DFT results

[r²SCAN] indium gallium zinc oxide (space group R3m, rhombohedral), Pt at the Ga position: distance from the Pt atom to its nearest neighbour, O (charge +2) = 1.92 Å, displacement of the Pt atom from the lattice site (charge +2) = 0.25 Å, distance from the Pt atom to its nearest neighbour, O (charge +1) = 2.00 Å, displacement of the Pt atom from the lattice site (charge +1) = 0.04 Å, distance from the Pt atom to its nearest neighbour, O (charge 0) = 2.02 Å, displacement of the Pt atom from the lattice site (charge 0) = 0.27 Å
[HSE06] α-quartz SiO2 (space group P3221), Pt on Si's site: distance from the Pt atom to its nearest neighbour, O (charge +1) = 1.83 Å, displacement of the Pt atom from the lattice site (charge +1) = 0.20 Å, distance from the Pt atom to its nearest neighbour, O (charge 0) = 1.90 Å, displacement of the Pt atom from the lattice site (charge 0) = 0.06 Å, distance from the Pt atom to its nearest neighbour, O (charge -1) = 1.93 Å, displacement of the Pt atom from the lattice site (charge -1) = 0.12 Å
[DD-RSH-CAM] rhombohedral perovskite lanthanum aluminate, Pt at the Al position (remark: this charge state isn't settled): distance from the Pt atom to its nearest neighbour, O (charge 0) = 1.99 Å, displacement of the Pt atom from the lattice site (charge 0) = 0.00 Å, distance from the Pt atom to its nearest neighbour, O (charge -1) = 2.13 Å, displacement of the Pt atom from the lattice site (charge -1) = 0.00 Å, distance from the Pt atom to its nearest neighbour, O (charge -3) = 1.94 Å, displacement of the Pt atom from the lattice site (charge -3) = 1.05 Å
[r²SCAN] α-alumina, Pt at the Al position: distance from the Pt atom to its nearest neighbour, O (charge -1) = 2.09 Å, displacement of the Pt atom from the lattice site (charge -1) = 0.11 Å, distance from the Pt atom to its nearest neighbour, O (charge -3) = 1.96 Å, displacement of the Pt atom from the lattice site (charge -3) = 1.00 Å